Simulation summary

## Mo₂GaC MAX phase, uniaxial strain ∥ [112̄0]: +1.5%, transverse dimensions constant
TM results
remark: doubtful: the cell isn't fully relaxed
electronic density of states near the Fermi level (within about 0.2 eV): 0.581 states/eV per atom
energy relative to the unstrained structure: 3.503 meV per atom
σ (uniaxial, tension positive): 4.800 GPa

## BePb3S4 (P-43m), on the lattice of BeCd3S4
TPSS results
electronic density of states near the Fermi level (within about 0.2 eV): 0.250 states/eV per atom

## Zr-Ga-Ni compound ZrGaNi₆ (P4/mmm)
vdW-DF-C09 results
electronic density of states near the Fermi level (within about 0.2 eV): 0.821 states/eV per atom

## Ag-Bi compound AgBi₂ (P3̄m1), in the HgBi₂ lattice
HSE06 results
remark: doubtful: it relaxed to a cell whose proportions differ from the given one's by over 8%
electronic density of states near the Fermi level (within about 0.2 eV): 0.446 states/eV per atom
avg. Fermi velocity v_F: 8.212 10⁵ m/s

## Sc-Pt-Co-Cu compound ScPtCoCu (Pmmm)
WC results
electronic density of states near the Fermi level (within about 0.2 eV): 0.909 states/eV per atom
avg. Fermi velocity v_F: 2.195 10⁵ m/s
spin polarization P close to the Fermi level: -74.26 %
maximum spin magnetic moment on a single atom: 0.682 μ_B

## Sc-Nb-Bi compound ScNbBi (I4/mmm)
PBEsol results
electronic density of states near the Fermi level (within about 0.2 eV): 0.715 states/eV per atom

## La-Lu-Co-Sn compound La₃LuCo₄Sn₂ (Amm2), P = 4.5 GPa
PBEsol results
electronic density of states near the Fermi level (within about 0.2 eV): 0.831 states/eV per atom
spin polarization P close to the Fermi level: -6.69 %
maximum spin magnetic moment on a single atom: 0.419 μ_B

## Lu4CuIn3 (P4/mmm), +1.6% biaxial strain in the (001) plane
SG4 results
remark: doubtful
electronic density of states near the Fermi level (within about 0.2 eV): 0.679 states/eV per atom

## Ta-Ti-Ir compound Ta₃Ti₃Ir₂ (R32), in the Zr₃Ti₃Ir₂ lattice
OFR2 results
electronic density of states near the Fermi level (within about 0.2 eV): 0.874 states/eV per atom

## Mo-Pd compound MoPd₇ (I4/mmm), biaxial ε_∥ = -0.75%, (100) plane
r2SCAN results
electronic density of states near the Fermi level (within about 0.2 eV): 0.837 states/eV per atom
energy relative to the unstrained structure: 1.307 meV per atom
average in-plane stress (tensile positive): -1.896 GPa

## Cu-In-Bi compound Cu₃In₂Bi (Amm2)
r2SCAN+D4 results
electronic density of states near the Fermi level (within about 0.2 eV): 0.333 states/eV per atom

## V-Cr-Pt compound VCrPt₆ (P4/mmm), +1.5% (001) biaxial strain, out-of-plane dimension fixed
LDA results
electronic density of states near the Fermi level (within about 0.2 eV): 1.040 states/eV per atom
spin polarization P close to the Fermi level: 56.45 %
maximum spin magnetic moment on a single atom: 2.963 μ_B

## Mg-Ti-Ru compound MgTi₃Ru₄ (R3̄m), biaxial ε_∥ = -1%, (0001) plane
PBEsol results
electronic density of states near the Fermi level (within about 0.2 eV): 0.674 states/eV per atom
energy relative to the unstrained structure: 2.873 meV per atom
average in-plane stress (tensile positive): -3.234 GPa

## VNi₂Si (vanadium nickel silicide) (P2₁/m)
PBEsol results
electronic density of states near the Fermi level (within about 0.2 eV): 0.700 states/eV per atom

## Mg4Pd3In (P4/mmm), +2.4% uniaxial strain along [001], other dimensions held
rSCAN results
electronic density of states near the Fermi level (within about 0.2 eV): 0.316 states/eV per atom

## Au5Sn (R32), -4.5% biaxial strain in the (11-20) plane
PBEsol results
electronic density of states near the Fermi level (within about 0.2 eV): 0.294 states/eV per atom
average in-plane stress (tensile positive): -3.647 GPa

## Ti-Cu-Al compound TiCu₂Al (P6₃/mmc), biaxial ε_∥ = -1.5%, (0001) plane
revTPSS results
electronic density of states near the Fermi level (within about 0.2 eV): 0.447 states/eV per atom

## Pt-Co-Pd-Ni compound PtCo₂PdNi₄ (Pmmm), uniaxial strain ε = -1% along [100]
PBEsol results
electronic density of states near the Fermi level (within about 0.2 eV): 1.439 states/eV per atom
spin polarization P close to the Fermi level: -75.70 %
maximum spin magnetic moment on a single atom: 1.782 μ_B
energy relative to the unstrained structure: 0.647 meV per atom
σ (uniaxial, tension positive): -1.671 GPa

## TiPd (P4/nmm), on the lattice of TiAu
optB86b-vdW results
electronic density of states near the Fermi level (within about 0.2 eV): 1.159 states/eV per atom
avg. Fermi velocity v_F: 2.509 10⁵ m/s

## Pd-Au-Cu compound PdAuCu₃ (C2/c), +4.5% [010]/[100] shear strain
PBEsol results
electronic density of states near the Fermi level (within about 0.2 eV): 0.311 states/eV per atom
energy relative to the unstrained structure: 6.132 meV per atom
τ_shear: 3.297 GPa

## HfTiCu (P4/nmm), -0.75% biaxial strain in the (110) plane
OFR2 results
electronic density of states near the Fermi level (within about 0.2 eV): 0.559 states/eV per atom

## B2 CoFe, biaxial ε_∥ = +3%, (110) plane
HSE06 results
electronic density of states near the Fermi level (within about 0.2 eV): 0.152 states/eV per atom
spin polarization P close to the Fermi level: 53.50 %
maximum spin magnetic moment on a single atom: 3.327 μ_B
expt.: unstrained CoFe (CuZn type, Pm-3m): ordered moment = 3 μB (for Fe, ordered state)

## Mn₂NiMoO₆ (manganese nickel molybdenum oxide) (R3)
PBEsol results
remark: doubtful
electronic density of states near the Fermi level (within about 0.2 eV): 0.544 states/eV per atom
spin polarization P close to the Fermi level: -12.34 %
maximum spin magnetic moment on a single atom: 3.571 μ_B

## WMoPt2 (P4/mmm)
PBEsol results
electronic density of states near the Fermi level (within about 0.2 eV): 0.800 states/eV per atom
avg. Fermi velocity v_F: 4.323 10⁵ m/s
modulus of rigidity (Hill average): 161.9 GPa
aggregate Young's modulus Y (VRH): 414.6 GPa
elastic modulus C11: 629.6 GPa
elastic modulus C12: 96.50 GPa